Computed values

According to PBEsol, a H adatom on Hf(0001) has a distance to the nearest Hf atom (at its lowest site) of 2.09 Å, a height above the clean surface's outermost atom (at its lowest site) of 1.12 Å, a magnitude of its Hirshfeld spin moment (at its lowest site) of 0.00 μB and an energy in the hcp hollow less that in the fcc hollow of -0.012 eV.